Within HSE06 hybrid DFT, Pd on Si's site in 3C-SiC (F-43m) (charge +2) (remark: from a small supercell, whose images affect the defect strongly) is found to have an onsite force constant Φii of the palladium atom along any direction of 16.6 eV/Å².
The reaction P-O + HF → P-F + H-O of one molecule with one P-O bond in phosphosilicate glass with one P to eight Si (modelled as Si32P4O74) (at one 1.59 Å bond picked for a low product, with the attacked P bonded to 4 O, and the leaving O to 2 P at an angle of 132° to the bond) was studied in rev-vdW-DF2 on r²SCAN+rVV10 geometries (remark: barely checked against measurements; the glass is a bond-switching model; other bonds change too; probably about 0.2 eV too low, to judge by coupled cluster on molecules; the highest of 2 saddles; the H passes by way of another atom; a higher saddle may lie on the way), where its energy of the transition state with respect to the separated reactants (free molecule and glass) equals 1.00 eV and its barrier height from the molecule's lowest-energy configuration adjacent to the bond equals 1.65 eV.
Within transition-state theory on optB88-vdW//r²SCAN+rVV10, the reaction [C5H7O2]* + HfCl4 → Cl* + [C5H7O2]HfCl3* at a full inhibitor layer of acetylacetone (enol) (bound by Hacac + OH* → C5H7O2* + H2O; 2.8 per nm²) on native oxide of Co metal (wurtzite CoO(0001) model, 5.7 bridging OH groups per nm²) (at a gas pressure of 10 Pa, in a 1.40 nm² simulation cell) (remark: not checked against measurements; from a constrained structure, not a true saddle; other bonds change too; this method nearly closes the oxide's gap; with estimated vibrations) is found to have a lg(r_net / s⁻¹) per site, competing pathways excluded, T = 150 °C of 4.0, a lg(r_net / s⁻¹) per site, competing pathways excluded, T = 250 °C of 4.0 and a lg(r_net / s⁻¹) per site, competing pathways excluded, T = 350 °C of 3.8.
Within r2SCAN meta-GGA, Td-TaIrTe4 (r2SCAN-relaxed structure, a < b < c) (remark: without dispersion, so weakly bound layers or chains may lie too far apart; its Fermi surface is small, so slight doping could change this greatly) is found to have a ρλ along the a axis at constant λ of 82.6 ×10⁻¹⁶ Ω m², a ρ₀λ product along b (constant mean free path approximation) of 1470 ×10⁻¹⁶ Ω m², a product of bulk resistivity and electron mean free path for current along c, with constant mean free path of 1130 ×10⁻¹⁶ Ω m² and a resistivity × mean free path (constant MFP, based on direction-averaged conductivity) of 219 ×10⁻¹⁶ Ω m².